Calculated properties

When RhYB₄ [Pbam] is calculated with r²SCAN, the B rms displacement from equilibrium along a, ⟨u_a²⟩^(1/2), at 298 K is 0.061 Å, the square root of the b-axis mean-square displacement of B at 298 K is 0.062 Å and the root mean square atomic displacement (B, ∥ c, 298 K) is 0.069 Å.
We ran HSE06 on Al₂CaSb₂O₇ [R32] and found that its electronic dielectric constant is 3.31, its optical refractive index is 1.82, its birefringence Δn is 0.144, its electronic zero-frequency reflectivity R(0) is 0.084 and its electronic polarisability is 18.9 Å³ per formula unit.
When VAgCs₂S₄ [Fddd] is calculated with r2SCAN and r2SCAN+rVV10, the total (electronic + ionic) dielectric constant is 7.
We ran r²SCAN on Cr₂Sr₅N₆ [C2/c] and found that its mean vibrational wavenumber of the Sr sublattice is 130 cm⁻¹, its mean vibrational wavenumber of the Cr sublattice is 338 cm⁻¹ and its mean vibrational wavenumber of the N sublattice is 418 cm⁻¹.
When LaSe₂ [P2₁/c] (at 600 kelvin) is calculated with r2SCAN+rVV10, the lattice thermal conductivity κ_L is 1.3 W/mK, the κ_lat without phonon-isotope scattering is 1.3 W/mK, the phonon thermal conductivity κ_ph in grains of size 100 nm is 1.1 W/mK, the thermal diffusivity of the lattice is 0.85 mm²/s, the C_V per unit volume is 1.58 MJ/(m³ K) and the heat-capacity-weighted relative anharmonic linewidth (% of phonon frequency) is 3.1.
When ZnTe [F-43m] is calculated with r2SCAN+rVV10, the square root of the per-axis mean-square displacement (MSD) of Zn at 298 K is 0.122 Å and the square root of the per-axis mean-square displacement (MSD) of Te at 298 K is 0.104 Å.
When B3AsO6 [C2] is calculated with r²SCAN, the vibrational Helmholtz free energy at 50 K is 116 meV/atom, the vibrational Helmholtz free energy at 100 K is 115 meV/atom, the vibrational Helmholtz free energy at 200 K is 108 meV/atom, the vibrational Helmholtz free energy at 298 K is 97 meV/atom, the vibrational Helmholtz free energy at 600 K is 36 meV/atom and the vibrational Helmholtz free energy at 1000 K is -93 meV/atom.
As measured, KBe2BO3F2 (R32) has a refractive index of 1.477 (single crystal, at 656.3 nm, in the basal plane) and a size of the birefringence of 0.0848 (single crystal, at 546 nm). When KBe₂BO₃F₂ [R32] is calculated with HSE06, the electronic dielectric constant is 2.11, the optical refractive index is 1.45, the birefringence Δn is 0.082, the electronic zero-frequency reflectivity R(0) is 0.034 and the electronic polarisability is 6.77 Å³ per formula unit.